We ran transition-state theory on rev-vdW-DF2//r2SCAN+rVV10 on the reaction Si3H8 → SiH(SiH3)2* + H* on amorphous HfO$_2$ with 6.7 OH/nm² (1.19 nm² cell, gas at 10 Pa) (remark: this method missed its lab check on sticking probabilities; one patch of a glass that a learned potential made; with estimated vibrations) and found that its log10(k/s⁻¹) from the adsorbed state at 250 °C is 1.4.
We ran transition-state theory on rev-vdW-DF2//r2SCAN+rVV10 on the reaction O-H* + TiI4 → O-TiI3* + HI at a full inhibitor layer of (dimethylamino)trimethylsilane (bound by SiMe3(NMe2) + H* → SiC3H9* + C2H7N; 0.7 per nm²) on methylated amorphous SiO2 (a model of SiOCH), with 2.8 Si-CH3 and 1.4 OH per nm² (1.45 nm² cell, gas at 10 Pa) (remark: not checked against measurements; one patch of a glass that a learned potential made; the slab may have a lower form; with estimated vibrations) and found that its Arrhenius parameter E$_a$ for the rate constant from the adsorbed state at 400 °C is 0.96 eV, its log10(k/s⁻¹) from the adsorbed state at 400 °C is 6.1, its base-10 logarithm of the reverse rate coefficient in s⁻¹ at 400 °C is 9.1, its Arrhenius-form activation energy for release of the gaseous product from the surface at 400 °C is 0.22 eV, its base-10 logarithm of the product desorption rate constant in s⁻¹ at 400 °C is 12.5 and its log10 of the probability of reaction per gas-surface collision at 400 °C is -8.2.
We ran transition-state theory on rev-vdW-DF2//r2SCAN+rVV10 on MoCl5 adsorbed on a full inhibitor layer of acetone (bound by acetone → C3H5O* + ½ H2; 3.4 per nm²) on TiN (100), bare (1.78 nm² cell) (remark: not checked against measurements; with estimated vibrations) and found that its molecular desorption activation energy from the local Arrhenius slope at 400 °C is 1.99 eV, its log10 of the molecular desorption rate constant in s⁻¹ at 250 °C is 0.0, its log10 of the molecular desorption rate constant in s⁻¹ at 400 °C is 4.3 and its log10 of the molecular desorption rate constant in s⁻¹ at 550 °C is 7.1.
We ran transition-state theory on rev-vdW-DF2//r2SCAN+rVV10 on MoCl5 adsorbed on a full inhibitor layer of butylsilane (bound by SiH3(nBu) → SiC4H11* + ½ H2; 4.7 per nm²) on bare W(110) (1.48 nm² cell) (remark: not checked against measurements; the adsorbed precursor is ionized, so this holds only at about one per cell; with estimated vibrations) and found that its molecular desorption activation energy from the local Arrhenius slope at 400 °C is 0.95 eV, its log10 of the molecular desorption rate constant in s⁻¹ at 250 °C is 7.6, its log10 of the molecular desorption rate constant in s⁻¹ at 400 °C is 9.7 and its log10 of the molecular desorption rate constant in s⁻¹ at 550 °C is 11.0.
When the reaction [C6H6N]* + Si(OH)(OtBu)3 → OH* + [C6H6N]Si(OtBu)3* (Si(OH)(OtBu)3 = tris(tert-butoxy)(hydroxy)silane) at a full inhibitor layer of aniline (bound by aniline → C6H6N* + ½ H2; 1.9 per nm²) on clean ruthenium (0001) surface (1.57 nm² cell) is calculated with optB88-vdW//r2SCAN+rVV10 (remark: not checked against measurements), the reaction energy before product desorption, relative to the separated reactants is -0.81 eV.
We ran transition-state theory on r2SCAN+rVV10 on H2O adsorbed on a full inhibitor layer of 1,3-dimethylimidazol-2-ylidene (bound by IMe → C5H7N2* + ½ H2; 3.4 per nm²) on clean copper (111) surface (1.48 nm² cell, gas at 10 Pa) (remark: this method missed its lab check on layers' densities and losses) and found that its log10(θ) at adsorption-desorption equilibrium for the intact molecule, 250 °C, reactions ignored is -6.5.